Computed values

formula	system	method	remark	result
reaction Mo(N(CH3)2)4* + H* → Mo(N(CH3)2)3* + HN(CH3)2* on Mo(321)	-	optB88-vdW//rev-vdW-DF2	this method puts whole depositions too far uphill	reaction energy E_rxn, non-interacting separate adsorbates -0.99 eV
bare MgO(100) surface	ligand transfer O* + NbF5 → O-NbF4* + F*, which hands F to a top Mg atom (originally bonded to 5 O), 1.41 nm² supercell	rev-vdW-DF2//r2SCAN+rVV10	not checked against measurements; other bonds change too	product energy relative to the isolated reactants, at the most favourable site found -3.48 eV
Ru(0001) with 1.0 Cl/nm² on the terrace	etch step *RuO + *Cl → RuOCl(g) (the Ru is an adatom, and takes Cl from the terrace), 1.01 nm² supercell	rev-vdW-DF2//r2SCAN+rVV10	not checked against measurements; a structure isn't fully relaxed; its electronic state is in doubt; the open-shell product is less sure	energy change of reaction through to fully separated products 5.53 eV; desorption energy of the gaseous reaction product 5.56 eV; energy cost of releasing the gaseous product from its lowest adsorbed form found 5.64 eV
otherwise clean Si(001)-2×1, with one Ge atom just under the site	reaction SiH2* → SiH* + H* (decomposition of an adsorbed fragment; the group's H moves to a surface Si atom that is two bonds from its site) bridging the two atoms of one dimer (Si and Si), 2.36 nm² cell	HSE06-D3(BJ)//r2SCAN+rVV10	not checked against measurements; the path was followed in a higher electronic state	reaction energy 0.13 eV
decomposition of adsorbed SiH3N(C(CH3)(NCH(CH3)2))(CH(CH3)2) to adsorbed N,N'-diisopropylacetamidinate and adsorbed SiH3 on the silicon-terminated (111) surface of CoSi2	iPr-amd: N,N'-diisopropylacetamidinate	RPBE//rev-vdW-DF2	not checked against measurements	reaction energy E_rxn, non-interacting separate adsorbates -0.90 eV
hydroxylated ZrO2(-111) in the monoclinic phase, with 4.5 bridging OH/nm²	reaction O-H* + Zr(NMe2)4 → O-Zr(NMe2)3* + HNMe2 (Zr(NMe2)4 = tetrakis(dimethylamido)zirconium) at a full inhibitor layer of (dimethylamino)trimethylsilane (bound by SiMe3(NMe2) + H* → SiC3H9* + C2H7N; 3.0 per nm²), surface cell area 1.33 nm²	HSE06-D3(BJ)//r2SCAN+rVV10	not checked against measurements	reaction energy from the separated reactants to the adsorbed products 2.70 eV; energy of the separated products relative to the separated reactants 1.33 eV
the reaction cyclo[CH2CH2CH2CH2CH2]* → cyclo[CH2CH2CH2CH2CH]* + H* on Rh(211)	-	rev-vdW-DF2	not checked against measurements	reaction energy E_rxn, non-interacting separate adsorbates -0.42 eV
the reaction SiCl2I* → SiClI* + Cl* on Ru/Si-terminated CsCl-type RuSi(110)	-	rev-vdW-DF2	not checked against measurements	reaction energy E_rxn, non-interacting separate adsorbates 0.64 eV
H2* + Cl* → HCl* + H* on tetragonal MoSi2 (112), Si-terminated surface	-	RPBE//rev-vdW-DF2	not checked against measurements	reaction energy E_rxn, non-interacting separate adsorbates 0.77 eV
ligand-elimination step W(OH)* + H* → W* + H2O* on W(110)	-	r2SCAN+rVV10//rev-vdW-DF2	this method puts whole depositions too far uphill	reaction energy E_rxn, non-interacting separate adsorbates 1.62 eV
H-passivated Si(100)-2×1 with each dimer atom bonded to one H	reaction Si-H* + MoCp2H2 → Si-MoH(C5H5)2* + H2 (MoCp2H2 = bis(cyclopentadienyl)dihydridomolybdenum), surface cell area 1.18 nm²	r2SCAN+rVV10	not checked against measurements	reaction energy from the separated reactants to the adsorbed products -0.77 eV; energy of the separated products relative to the separated reactants -0.71 eV; reaction energy for desorption of the gaseous product 0.06 eV
surface reaction CH3CH2CH2* → CH3CHCH2* + H* on the Si-terminated PtSi(011) surface (axes b < a < c)	-	rev-vdW-DF2	not checked against measurements	reaction energy E_rxn, non-interacting separate adsorbates -0.15 eV
clean Pt(111)	reaction HfCpCl3 → C5H4Cl3Hf* + H* (by C-H scission; HfCpCl3 = trichloro(cyclopentadienyl)hafnium), surface cell area 1.07 nm²	optB88-vdW//r2SCAN+rVV10	not checked against measurements; its electronic state is in doubt	E(adsorbed products) − E(separated reactants), with the surface annealed -1.53 eV
amorphous HfO2 film surface with an areal OH density of 6.7/nm²	reaction O-H* + Hf(NMe2)4 → O-Hf(NMe2)3* + HNMe2 (Hf(NMe2)4 = tetrakis(dimethylamido)hafnium), surface cell area 1.19 nm²	rev-vdW-DF2//r2SCAN+rVV10	not checked against measurements; one patch of a glass that a learned potential made	reaction energy from the separated reactants to the adsorbed products -2.69 eV; energy of the separated products relative to the separated reactants -1.76 eV; reaction energy for desorption of the gaseous product 0.94 eV
CHCHCHC* + O* → CCHCHC* + OH* on Ni(111)	-	RPBE//rev-vdW-DF2	not checked against measurements	reaction energy E_rxn, non-interacting separate adsorbates 0.15 eV
non-crystalline Si3N4 with 4.3 surface NH2 and 4.3 surface NH per square nanometer	reaction [C4H10O3Si]H* + Hf(NMe2)4 → [C4H10O3Si]Hf(NMe2)3* + HNMe2 (Hf(NMe2)4 = tetrakis(dimethylamido)hafnium) at a full inhibitor layer of butyltrihydroxysilane (bound by Si(nBu)(OH)3 + NH2* → SiC4H11O3* + NH3; 3.4 per nm²), less one molecule per cell,, surface cell area 1.16 nm²	ωB97M-V//r2SCAN+rVV10	not checked against measurements; its edge-sharing tetrahedra may be unusually reactive; one patch of a glass that a learned potential made; the reference layer relaxed to a lower form; the slab has a lower form	reaction energy from the separated reactants to the adsorbed products -2.14 eV